compound & method & remark & log10 k_des (s⁻¹) at 200 °C & log10 k_des (s⁻¹) at 300 °C & log10 k_des (s⁻¹) at 400 °C \\
\hline
CH3CH(CH3)OH adsorbed on Si-terminated C54-TiSi2(111) & detailed balance with unit sticking on r²SCAN+rVV10//rev-vdW-DF2 & the same calculation in rev-vdW-DF2 missed its lab check on binding energies & 10.8 & 11.7 & 12.3 \\